compound & space group & case & functional & remark & result \\
\hline
TiSi2 & Cmcm & Ru on Si's site, the lowest of the inequivalent sites, rich limits set by the pure elements or spontaneous vacancies, ignoring other compounds & PBEsol on r2SCAN geometries & not checked against measurements & solution energy of Ru under Ti-rich conditions, relative to bulk Ru -0.80 eV; solution energy of Ru under Si-rich conditions, relative to bulk Ru 0.21 eV \\
aqueous reaction of water with the SiO₂ model cluster SiF₃-OSiH₃ that breaks the Si–O bond & - & microsolvated by 2 additional waters, in pure water, associative channel & DLPNO-CCSD(T)/CBS//B3LYP-D4 plus ωB97M-V/SMD solvation & this method missed its lab check & Gibbs free energy of activation ΔG‡ at 25 °C for the greatest climb from the reactants or any previously reached minimum 42.5 kJ/mol; lg(k/s⁻¹) per bond from Eyring theory in pure H2O at 25 °C 5.3 \\
hydroxylated monoclinic HfO2(-111), with 2.3 terminal OH and 2.3 bridging OH per nm² & - & band of the O-H stretch of OH bonded to Hf (one mode per cell) at the reacting site before the step O-H* + MoOCl4 → O-MoOCl3* + HCl, 1.3 nm² cell & DFT (PBEsol) & not checked against measurements; other bonds also changed, which the equation doesn't show; rough, from few k-points & IR intensity per cell summed over both in-plane directions 9.9 km/mol \\
bilayer of α-In2Se3-type In2Te3 (fourfold side down) on α-In2Se3-type In2Te3 (fourfold side up) sliding from AcBbA BaAcB to AcBbA CbBaC stacking & - & stacking order: bottom → top, anions: uppercase & DFT-LDA & not checked against measurements; a change to the β form may be easier than sliding & sliding barrier (out of AcBbA CbBaC stacking) 40.31 meV per unit cell; sliding barrier per area (out of AcBbA CbBaC stacking) 2.560 meV/Å²; sliding barrier (out of AcBbA BaAcB stacking) 21.87 meV per unit cell \\